Computed values

DFT (r2SCAN) run on Cu4PdPtZn6 in I4/mmm (remark: doubtful: the k-mesh, or the interpolation on it, may be too coarse) finished: unit-cell edge length a = 4.215 Å, c-axis lattice parameter = 17.55 Å
EAM (force field) run on Fe4Co3Ni in Pmmm finished: wavenumber of the lowest-lying optical phonon at the Brillouin zone centre (negative if imaginary) = 53.60 cm-1
vdW-DF2 run on BaGa2Se4 in Cccm, +1.5% biaxial strain in the (010) plane finished: electron effective mass m* = 0.41 m₀
rev-vdW-DF2 run on Pt4S3Se3Te2 in Cm finished: ΔH_f = -0.4 eV/atom
B3PW91 run on Lu2S7Si2 in C2/m finished: computed VBM–CBM gap = 2.9 eV
DFT (PBEsol) run on AlBaGeH in P3m1, +1% uniaxial strain along [0001] finished: electron effective mass m* = 0.25 m₀
hybrid DFT (HSE06) run on Al3Cr4Nb in P4/mmm finished: V/N = 15 Å³ per atom
MS-PBEl run on Co2Ni4PdPt in Pmmm finished: computed VBM–CBM gap = 0.0 eV